First-principles data

InAs(110) clean surface, neutral N atom on As's site, surface cell area 1.57 nm² | r²SCAN+rVV10 | avg. N-host bond length (top atomic layer): 2.11 Å | average N–host bond length for N in the second atomic layer: 2.23 Å | average nitrogen–host bond length (nitrogen in the third atomic layer): 2.25 Å | fourth-layer mean N–host bond length: 2.24 Å | average bond length between a N atom in the sixth atomic layer and its host neighbors: 2.25 Å